DFT results

- gaseous ZrCl3Br, name: bromotrichlorozirconium: ωB97X-D3(BJ) zero-point energy 0.129 eV, lowest harmonic wavenumber 83 cm-1, highest harmonic wavenumber 441 cm-1
- gaseous GaF2Br, name: bromodifluorogallium: ωB97X-D3(BJ) zero-point energy 0.140 eV
- gaseous CoOCl2⁺, quintet, rearranged, cation of: dichlorooxocobalt: ωB97X-D3(BJ) zero-point energy 0.115 eV
- gaseous AuCl(PH3), name: chloro(phosphine)gold: ωB97X-D3(BJ) zero-point energy 0.801 eV, lowest harmonic wavenumber 96 cm-1, highest harmonic wavenumber 2529 cm-1
- gaseous B(NMe2)⁺, doublet, cation of: (dimethylamido)boron: ωB97X-D3(BJ) zero-point energy 2.310 eV
- gaseous TiOF, name: fluorooxotitanium: ωB97X-D3(BJ) zero-point energy 0.115 eV
- gaseous SnH3(iPr), name: trihydrido(isopropyl)tin: ωB97X-D3(BJ) zero-point energy 3.108 eV
- gaseous PH(NMe2), name: (dimethylamido)hydridophosphorus: ωB97X-D3(BJ) zero-point energy 2.484 eV
- gaseous GeCl4(py)⁻, doublet, in loosely held pieces, anion of: tetrachloro(pyridine)germanium: ωB97X-D3(BJ) zero-point energy 2.566 eV
- gaseous SiMe3(CF3)⁺, doublet, cation of: trimethyl(trifluoromethyl)silane: ωB97X-D3(BJ) zero-point energy 3.391 eV
- gaseous MnH2⁻, quintet, anion of: manganese dihydride: ωB97X-D3(BJ) zero-point energy 0.231 eV
- gaseous Nb(O)Me3⁺, doublet, cation of: trimethyloxoniobium: ωB97X-D3(BJ) zero-point energy 2.845 eV
- gaseous RuCpMe(CO)⁺, doublet, cation of: carbonyl(cyclopentadienyl)(methyl)ruthenium: ωB97X-D3(BJ) zero-point energy 3.551 eV
- gaseous Sc(SiH3)3⁻, doublet, anion of: tris(silyl)scandium: ωB97X-D3(BJ) zero-point energy 1.866 eV
- gaseous CH2FCl, name: chlorofluoromethane: ωB97X-D3(BJ) zero-point energy 0.854 eV, lowest harmonic wavenumber 390 cm-1, highest harmonic wavenumber 3193 cm-1
- gaseous TiH2Cl, name: chlorodihydridotitanium: ωB97X-D3(BJ) zero-point energy 0.310 eV
- gaseous Ga(NMe2)3⁺, doublet, cation of: tris(dimethylamido)gallium: ωB97X-D3(BJ) zero-point energy 6.718 eV
- gaseous Zr(MeCp)2Me⁻, singlet, anion of: methylbis(methylcyclopentadienyl)zirconium: ωB97X-D3(BJ) (remark: a ground state's spin is unsure) zero-point energy 6.963 eV
- gaseous HfCl2(OH), name: dichloro(hydroxo)hafnium: ωB97X-D3(BJ) zero-point energy 0.396 eV, lowest harmonic wavenumber 54 cm-1, highest harmonic wavenumber 4009 cm-1
- gaseous SiHEt2⁺, singlet, cation of: diethylhydridosilicon: ωB97X-D3(BJ) zero-point energy 3.811 eV
- gaseous ZrO(OH)⁻, singlet, anion of: hydroxooxozirconium: ωB97X-D3(BJ) zero-point energy 0.405 eV
- gaseous SnMe3(vinyl)⁺, doublet, cation of: trimethyl(vinyl)tin: ωB97X-D3(BJ) zero-point energy 4.041 eV
- gaseous VS2⁺, triplet, rearranged, cation of: vanadium disulfide: ωB97X-D3(BJ) zero-point energy 0.080 eV
- gaseous Mo(OAc)2⁻, sextet, anion of: bis(acetato)molybdenum: ωB97X-D3(BJ) (remark: a ground state's spin is unsure) zero-point energy 2.747 eV
- gaseous FeMe2⁺, quartet, cation of: dimethyliron: ωB97X-D3(BJ) zero-point energy 1.922 eV
- gaseous WF6(SMe2), name: (dimethyl sulfide)hexafluorotungsten: ωB97X-D3(BJ) zero-point energy 2.566 eV
- gaseous CrO3⁻, doublet, anion of: chromium trioxide: ωB97X-D3(BJ) zero-point energy 0.238 eV
- gaseous Ti(C5Me5)⁺, triplet, cation of: (pentamethylcyclopentadienyl)titanium: ωB97X-D3(BJ) zero-point energy 6.071 eV
- gaseous TiCl(OH)2⁻, triplet, anion of: chlorodihydroxotitanium: ωB97X-D3(BJ) (remark: a ground state's spin is unsure) zero-point energy 0.673 eV, lowest harmonic wavenumber 95 cm-1, highest harmonic wavenumber 4001 cm-1
- gaseous MoClI⁺, quartet, cation of: chloroiodomolybdenum: ωB97X-D3(BJ) zero-point energy 0.052 eV
- gaseous SiMe4⁺, doublet, cation of: tetramethylsilane: ωB97X-D3(BJ) zero-point energy 3.940 eV
- gaseous GeF(OH)⁻, doublet, anion of: fluoro(hydroxo)germanium: ωB97X-D3(BJ) zero-point energy 0.383 eV